{"compound": "gaseous SiMe4", "system": "name: tetramethylsilane", "method": "ωB97M-V//ωB97X-D3(BJ)", "proportion of C 2p character in the vertically ionised molecular orbital [%]": 68, "proportion of Si 3p character in the vertically ionised molecular orbital [%]": 16, "proportion of H 1s character in the vertically ionised molecular orbital [%]": 11, "RMS radius of the orbital vacated by vertical ionization [angstrom]": 2.0}
{"compound": "β-Si3N4(0001) surface with 6.0 NH2 and 6.0 NH groups per nm²", "system": "surface N atom (bonded to 3 H and Si; donating an H bond to N, donating 2 H bonds to O; level with the adsorbate-free surface's top heavy atom) beside reacted acetylacetone (enol) (split into C5H7O2 (with no bond to the surface) and H (on N)), at a coverage of 0.67/nm²", "method": "r²SCAN+rVV10", "remark": "other products may be lower", "d_min(N–H) [angstrom]": 1.02, "d_max(N–H) [angstrom]": 1.06, "N–Si bond length [angstrom]": 1.81, "minimum hydrogen–acceptor distance in hydrogen bonds donated to oxygen [angstrom]": 1.63, "donated H-bond length (H···N) [angstrom]": 2.09}
{"compound": "fluorinated In2O3(111) surface of the bixbyite phase at a F coverage of 3.4 nm⁻²", "system": "reaction In* + 3 F* + HI(g) → In vacancy + InF2I(g) + HF(g) at a top In atom (originally bonded to 3 O and 3 F), cell area 1.78 nm²", "method": "r²SCAN+rVV10", "remark": "this method missed its lab check on which materials etch", "net reaction energy per atom removed [eV]": 5.59}
{"compound": "the aqueous equilibrium C6H9N3O2 ⇌ C6H8N3O2⁻ + H⁺", "system": "ligand, in any protonation state: L-histidinate", "method": "LC-ωPBE-D3(BJ)/SMD//B3LYP-D4 with no outer waters and a literature proton hydration energy", "remark": "the same calculation in ωB97M-V/SMD missed its lab check; the method's mean absolute error on like measurements is 3.8 log units", "acid dissociation exponent at 25 °C": 13.6}
{"compound": "single Rh atom on suspended pristine single-layer 1H-MoS2, 2% biaxial tension applied", "system": "adsorption site, 81-atom periodic sheet", "method": "HSE06+rVV10 on r²SCAN+rVV10 geometries", "highest occupied molecular orbital (HOMO) energy with respect to the vacuum on the atom's side of the sheet [eV]": -5.81, "E_LUMO vs. vacuum level on the side with the atom [eV]": -4.65}
{"compound": "2×1 reconstruction of the Si0.5Ge0.5 (100) surface terminated with one chlorine per dimerized atom", "system": "PCl3 adsorbed, in-plane cell area 1.22 nm², pressure of the gas 10 Pa", "method": "transition-state theory on r²SCAN+rVV10", "remark": "not checked against measurements; one random arrangement of the alloy", "log10 of the equilibrium fractional coverage by the intact molecule at 250 °C, ignoring reactions": -9.7}
{"compound": "H3O⁺-mediated hydrolysis of the Si–C bond of the SiC or SiCO model cluster Si(OH)2F-CH2SiH3 in water", "system": "extra explicit H2O: 3, etchant: 1 mol/L, pathway: direct, no adduct", "method": "DLPNO-CCSD(T)/CBS//B3LYP-D4 plus ωB97M-V/SMD solvation", "remark": "this method missed its lab check; no saddle was found, so a constrained structure stands in for it; probably too high, as the hydronium must stay beside the bond", "Gibbs energy of the second transition state relative to the separated reactants (Si-O forms, Si-C breaks and H transfer, 25 °C) [kJ/mol]": 174.7}
{"compound": "second transition state in the aqueous cleavage of the Si-F bond of Si(OH)F2-F by water", "system": "3 further explicit waters, in pure water, associative path; at this point: H transfer", "method": "B3LYP-D4/C-PCM", "Si-F bond distance (bond to the leaving group) [angstrom]": 1.703, "imaginary frequency magnitude [cm-1]": 397}
{"compound": "low-density a-InGaZnO4 (ρ = 4.75 g/cm³)", "system": "Zn atom (bonded to 4 O; 3.14 Å from the defect) at an O vacancy (charge +2; the missing O was bonded to 1 In, 1 Ga and 2 Zn; nearest metals Zn at 2.0 Å, Ga at 2.1 Å, Zn at 2.1 Å, In at 2.9 Å and Zn at 3.1 Å)", "method": "r2SCAN", "remark": "not checked against measurements; a learned potential made the glass; without the cell's charged background, about 0.2 eV higher per unit of positive charge; with the core hole its sign may differ", "Zn 1s binding energy shift in the initial-state approximation, relative to the Zn mean in the pristine film [eV]": 0.69, "ΔEB(Zn 1s, initial state) with respect to the same site in the defect-free cell [eV]": 0.10}
{"compound": "amorphous In-Ga oxide (In:Ga = 3:1)", "system": "O atom (bonded to 3 In and 1 Ga; 3.63 Å from the defect) at interstitial H (charge +1; as a hydroxyl; nearest metals In at 2.5 Å, In at 2.6 Å, In at 2.8 Å, In at 2.9 Å and In at 2.9 Å)", "method": "r2SCAN", "remark": "such values missed their lab check; a learned potential made the glass", "oxygen-17 quadrupolar coupling C_Q [MHz]": 3.82, "electric field gradient asymmetry parameter": 0.19}
{"compound": "AlRh", "space_group": "Pm-3m, #221", "system": "substrate-free layer, 1.05 nm thick, parallel to the (110) plane, [001] transport, 5 ML slab, 300 K", "method": "r2SCAN", "remark": "not checked against measurements", "ballistic conductance per unit width [G₀/nm]": 9.03, "ballistic conductance per unit area [×10¹⁵ S/m²]": 0.664, "ballistic conductance per area normalized to the bulk value": 1.42, "bulk-normalized conductivity (CRTA, same τ as bulk)": 1.24}
{"compound": "gas-phase reaction SiMe3(OEt) → SiMe2(OEt) + Me", "method": "PBE0-D3(BJ)", "bond dissociation energy at 298 K (as an enthalpy) [kJ/mol]": 376.0, "entropy change of the reaction at 298 K and 1 bar [J/(mol K)]": 170}
{"compound": "gaseous ZrO", "system": "name: zirconium monoxide", "method": "ωB97M-V without VV10//ωB97X-D3(BJ)", "remark": "a ground state's spin is unsure; spin-contaminated", "total dipole moment [D]": 3.17}
{"compound": "the reaction WOF4* + AlH3* → AlH3F* + WOF3* on W(110)", "method": "rev-vdW-DF2", "remark": "this method missed its lab check", "activation barrier from reactants adsorbed at infinite separation [eV]": 0.40}
{"compound": "HfSiO4", "space_group": "I41/amd, #141", "system": "N substituting for O (N_O), charge 0, spin 1/2, about Cs symmetry, nucleus: O with 1 Si at 1.62 Å and 2 Hf at 2.11 to 2.28 Å, 2.85 Å from the atom with the most spin, mean of 2 alike", "method": "r²SCAN on HSE06 geometries", "remark": "in a test radical the isotropic part was over 25% off the all-electron value", "¹⁷O Fermi contact term [MHz]": -2.90, "anisotropic part b of the ¹⁷O hyperfine interaction (A∥ = a_iso + 2b) [MHz]": -2.01}
{"compound": "ReAl6", "space_group": "Cmcm, #63", "system": "randomly distributed substitutional Re on Al sites, 6.1 defects per 100 lattice sites, i.e. 7% of the Al sublattice", "method": "PBEsol", "remark": "the perfect host distorts too; many defects may have changed form on relaxing", "Fermi-level DOS per atom [states/(eV atom)]": 0.32}
{"compound": "Si", "system": "interstitial Mg atom (Mg_i), charge-state-specific ground-state geometry", "method": "r2SCAN", "remark": "unreliable, as a carrier is only weakly bound", "isotropic elastic dipole in charge state 0 (positive for lattice expansion) [eV]": 6.1}
{"compound": "gaseous SiH(NH2)3", "system": "name: triaminosilane", "method": "ωB97X-D3(BJ)", "centre-to-ligand Si–H distance [angstrom]": 1.488, "centre-to-ligand Si–N distance [angstrom]": 1.719, "smallest H–Si–N bond angle [°]": 104, "widest H–Si–N angle [°]": 120, "θ_min(N–Si–N) [°]": 104, "largest N–Si–N bond angle [°]": 122}
{"compound": "HN(CH3)2* -> N(CH3)2* + H* on IrSi(011) with Si termination, in the b < a < c setting", "method": "harmonic transition-state theory on RPBE//rev-vdW-DF2", "log10(k1/s⁻¹), forward step, T = 200 °C": 6.3, "log10(k1/s⁻¹), forward step, T = 300 °C": 7.5, "log10(k1/s⁻¹), forward step, T = 400 °C": 8.3, "log₁₀(k_−1/s⁻¹), reverse step, per site with θ = 1 for each reacting adsorbate, T = 300 °C": 6.8, "log10 of the reactive sticking probability at 300 °C": -2.5}
{"compound": "amorphous form of Ga2O3", "system": "O atom (bonded to 3 Ga; to 4 Ga without the defect; 3.57 Å from the defect) at interstitial H (charge +1; as a hydroxyl; nearest metals Ga at 2.4 Å, Ga at 2.5 Å, Ga at 2.7 Å, Ga at 3.1 Å and Ga at 3.3 Å)", "method": "LAK on r²SCAN geometries", "remark": "such values missed their lab check; a learned potential made the glass; includes a lasting rearrangement of the glass", "oxygen-17 quadrupolar coupling C_Q [MHz]": 4.92}
{"compound": "rhombohedral bismuth(III) telluride", "space_group": "R3̄m", "system": "aluminum replacing bismuth, under the most favourable growth conditions for the dopant, Δμ_Al = -1.21 eV and Δμ_Bi = -0.57 eV relative to the elemental phases", "method": "r²SCAN+rVV10 with HSE06 band edges", "remark": "the defect may not keep this charge in a larger cell; not checked against measurements", "formation energy E_f of the defect with charge -1 for a Fermi level at the top of the valence band [eV]": 1.51, "formation energy E_f of the defect with charge -2 for a Fermi level at the top of the valence band [eV]": 2.60}
{"compound": "amorphous In-Ga-Zn oxide (In:Ga:Zn = 2:1:1)", "system": "In atom (bonded to 6 O at 2.07 to 2.45 Å), defect-free, quenched sample 6", "method": "LAK on r²SCAN geometries", "remark": "such values missed their lab check, which had only other elements; a learned potential made the glass; the sign means little, as η is near 1", "quadrupole coupling constant C_Q of ¹¹⁵In [MHz]": 204}
{"compound": "amorphous SiO2 network", "system": "reaction Si-O + H2S → Si-SH + H-O of one molecule with one Si-O bond, one bond chosen for product stability, 1.64 Å long, coordination 4 O at the attacked Si and 2 Si at the leaving O, angle at that O 128°", "method": "PBE0-D3(BJ) on r²SCAN+rVV10 geometries", "remark": "barely checked against measurements; a learned potential made the glass; probably about 0.2 eV too low, to judge by coupled cluster on molecules", "ETS (vs. free gas + empty glass) [eV]": 1.04, "energy barrier relative to the most stable pre-reaction complex at the bond [eV]": 1.45}
{"compound": "tetragonal perovskite TiBaO3", "system": "Cr substituting for Ti (Cr_Ti)", "method": "DD-RSH-CAM", "remark": "the perfect host is probably unstable at 0 K; a charge may not be stable; this method missed its lab check on levels", "zero-phonon transition energy for electron capture by the q = 0 defect [eV]": 3.39, "dFC (electron capture, initial charge state 0) [eV]": 1.58, "average phonon energy for electron capture in charge state 0 [meV]": 80, "Huang–Rhys factor (lower bound) for electron capture in the 0 charge state": 19.7, "classical barrier for nonradiative electron capture in the 0 charge state [eV]": 0.52, "luminescence peak if a centre of charge 0 captures an electron radiatively [eV]": 1.81}
{"compound": "hydroxylated monoclinic ZrO2(-111), with 4.5 bridging OH per nm²", "system": "reaction O-H* + Ru(tmm)(CO)3 → O-Ru(CO)3(tmm·H)* (Ru(tmm)(CO)3 = tricarbonyl(trimethylenemethane)ruthenium) at a full inhibitor layer of butylphosphonic acid (bound by BuPO3H2 + OH* → PC4H10O3* + H2O; 4.5 per nm²), less one molecule per cell,, 1.33 nm² cell, gas at 10 Pa", "method": "transition-state theory on ωB97M-V//r²SCAN+rVV10", "remark": "not checked against measurements; a higher saddle may lie on the way; from a constrained structure, not a true saddle; the reference layer relaxed to a lower form; the true top may be higher; with estimated vibrations", "log10 of the rate constant from the adsorbed state in s⁻¹ at 250 °C": -18.9}
{"compound": "SnSe2 monolayer supported on a polar α-In2Se3-like Ga2Se3 monolayer", "system": "1×1 on 1×1, polar layer lattice-matched by strain and polarized toward SnSe2, contact on its tetrahedral side", "method": "rev-vdW-DF2 with spin-orbit coupling", "remark": "not checked against measurements; rough, as the gap is nearly or fully closed", "energy of the SnSe2 valence-band top with respect to the polar layer's valence-band top [eV]": -0.654, "valence band edge Ev of SnSe2 referenced to the vacuum level beneath the polar layer [eV]": -6.875, "conduction band offset ΔEc (SnSe2 minus polar layer) [eV]": -1.144, "SnSe2 CBM referenced to the vacuum level on the polar-layer side [eV]": -6.214}
{"compound": "cation-codoped polar orthorhombic ZrO2 containing Gd (12.5% of cation sites) and Nb (12.5% of cation sites)", "system": "no applied stress, Zr24Gd4Nb4O64 quasirandom supercell (one configuration), homogeneous reversal via polar-spacer layer interchange", "method": "r²SCAN+rVV10", "remark": "not checked against measurements", "energy barrier to polarisation reversal, ΔEb [meV per formula unit]": 18.5, "E_reversed − E_initial (dopants fixed in place) [meV per formula unit]": -8.0, "ferroelectric polarization Ps along c, half of the total reversal 2P_s [μC cm⁻²]": 51.5}
{"compound": "MoAl5", "space_group": "R-3c, #167", "system": "interstitial Cl atom (Cl_i)", "method": "PBEsol + defect scattering theory", "remark": "not checked against measurements; may not be converged with the cell's size", "average residual resistivity per at.% over crystal directions, dilute limit [μΩ cm per at.%]": 31.8}
{"compound": "AlSb", "system": "Sn substituting for Sb (Sn_Sb), q = -1, defect density 1×10²⁰ cm⁻³, without phonon-carrier scattering", "method": "PBEsol (partly with r²SCAN force constants) + T-matrix and Boltzmann transport", "remark": "the same calculation in r2SCAN missed its lab check on dopants that give free carriers; the defect's scattering is probably a little low; the change in the bonds probably reaches beyond the atoms calculated", "lattice thermal conductivity (T = 300 K, boundary mean free path Λb = 20 nm) [W/m-K]": 4.51, "lattice thermal conductivity (T = 300 K, boundary mean free path Λb = 100 nm) [W/m-K]": 10.5, "lattice thermal conductivity (T = 300 K, boundary mean free path Λb = 1000 nm) [W/m-K]": 22.3}
{"compound": "[NbO(C6H5O2)(OH)2(H2O)] in water", "system": "distorted octahedral, singlet, ligand bound by 1 phenolic O and 1 phenolic OH, protonated at coordinated phenolic O; ligand, in any protonation state: catecholate", "method": "ωB97M-V/SMD//B3LYP-D4 with no outer waters", "partial charge on Nb from IAO population analysis [e]": 1.80, "intrinsic atomic orbital charge on the catecholate ligand [e]": -0.42, "mean q_IAO per OH ligand [e]": -0.43, "IAO partial charge on the oxo oxygen [e]": -0.70, "IAO charge on the water ligand [e]": 0.17, "charge of the most positive hydrogen atom in the intrinsic atomic orbital basis [e]": 0.440}
{"compound": "bismuth ad-atom on a single freestanding sheet of 2H-phase WSe2", "method": "r²SCAN+rVV10 + SOC", "remark": "its spin or shape changed in this method; such values missed their lab check", "(1+/0) CTL above the VBM [eV]": -0.11, "(1+/0) CTL below the CBM [eV]": 1.52, "absolute (+1/0) transition level (vacuum level = 0) [eV]": -5.20}
{"compound": "gaseous AlBr3", "system": "partial pressure 10 Pa in 100 Pa of N2", "method": "unimolecular rate theory on PBE0-D3(BJ)", "remark": "the same calculation in ωB97M-V missed its lab check on main-group rates", "common logarithm of the upper bound to the total one-step unimolecular thermal decomposition rate in s⁻¹ at 100 °C": -40.8, "common logarithm of the upper bound to the total one-step unimolecular thermal decomposition rate in s⁻¹ at 200 °C": -29.5, "common logarithm of the upper bound to the total one-step unimolecular thermal decomposition rate in s⁻¹ at 300 °C": -22.2, "common logarithm of the upper bound to the total one-step unimolecular thermal decomposition rate in s⁻¹ at 400 °C": -17.2}